Calculated properties

When Cs₂Ga₂BrCl₅ (space group P1) is calculated with GGA-PBEsol, the nearest-neighbor distance averaged over Br atoms is 2.397 Å.

When W3Rh5 (space group Amm2) is calculated with LDA (remark: doubtful: it includes the strain energy of another functional's geometry), the heat of formation is -0.22 eV/atom.

We ran SevenNet-0 (machine-learned potential) on Ba₄MgAl (space group P4/mmm) and found that its bulk modulus B0 is 15 GPa.

We ran MACE-MPA-0 (machine-learned potential) on Sc₃ZnGa₃Ge₂ (space group P6̄2m) and found that its heat of formation is -0.55 eV/atom.

When HgInPTe (space group R3m) (+1.5% isotropic strain within the (101̄0) plane) is calculated with r²SCAN (remark: without LO-TO splitting), the highest-frequency Γ mode without LO–TO splitting is 285 cm^-1.

When Rb₂InLaS₄ (space group P2/m) is calculated with GGA-PBEsol (remark: doubtful), the mean high-frequency relative permittivity is 5.509 and the long-wavelength refractive index n∞ averaged over polarisation directions is 2.347.

We ran GGA-PBEsol on BaMgPH (space group P63mc) (-3% biaxial strain in the (0001) plane) and found that its calculated min. direct gap is 1.397 eV.

When YSc₅WO₁₂ (space group P1) (-2% isotropic strain within the (001) plane) is calculated with r²SCAN, the atomic volume is 11.5 A^3/atom.